Simulation summary

Task: estimate the r²SCAN+rVV10 result for the (100) surface of NbFeNiGa in I-4m2 (5.8 Å film).
Answer: calculated VBM–CBM gap 0.00 eV

Q: What does MACE-MPA-0 (machine-learned potential) give for Ir2PdNi in R-3m?
A: The elastic constant C44 is 98.43 GPa, the polycrystalline Poisson's ratio ν (Hill average) is 0.312, the isotropic aggregate VP is 5.215 km/s, the transverse wave speed cT in a polycrystalline solid is 2.724 km/s and the Debye temperature ΘD from the average sound velocity is 378.3 K.

Q: What does r²SCAN0 give for BaSrCa6Se8 in Imm2 (remark: doubtful: it includes the strain energy of another functional's geometry)?
A: The mixing energy relative to BaCa3Se4 and SrCa3Se4 in the Imma structure is 4.302 meV atom⁻¹.

Q: What does B3PW91 give for TiSi7C8 in P3m1?
A: The calculated largest gap near EF is 1.959 eV and the calculated E_gap (HOMO-LUMO) is 1.959 eV.

Q: What does vdW-DF2 give for indium-site iron (Fe(In)) (site 1 of 2) in bixbyite In2O3 (1 of 16 replaced)?
A: The total magnetic moment per cell is 5 μ_B and the largest atomic spin magnetic moment is 4.061 μ_B.

Task: estimate the PBEsol result for a neutral Se vacancy (site 3 of 5) in SnGe7Se7Te in Pmm2 (32-atom cell, from the pure elements) (remark: doubtful).
Answer: formation energy 1.93 eV

Q: What does HSE06 give for Ti2FePtSb2 in I-42d?
A: The calculated VBM–CBM gap is 1.63 eV.

Q: What does HSE06 give for a (100)-oriented surface of Rh4InSn6 in I-42m (10.3 Å thick layer)?
A: The density of states within about 0.2 eV of the Fermi energy is 0.295 states/eV per atom.